| crystal | case | theory | remark | Arrhenius desorption activation energy of the intact molecule at 250 °C [eV] | lg(k_des/s⁻¹), molecular desorption, T = 150 °C | lg(k_des/s⁻¹), molecular desorption, T = 250 °C | lg(k_des/s⁻¹), molecular desorption, T = 350 °C |
|---|---|---|---|---|---|---|---|
| methylated amorphous SiO2 (a model of SiOCH), with 2.8 Si-CH3 and 1.4 OH per nm² | tricarbonyl(trimethylenemethane)ruthenium adsorbed on a full inhibitor layer of butyltrihydroxysilane (bound by Si(nBu)(OH)3 → SiC4H11O3* + H*; 2.8 per nm²), 1.45 nm² cell | transition-state theory on ωB97M-V//r²SCAN+rVV10 | not checked against measurements; one patch of a glass that a learned potential made; the slab may have a lower form; with estimated vibrations | 0.56 | 10.8 | 12.1 | 13.0 |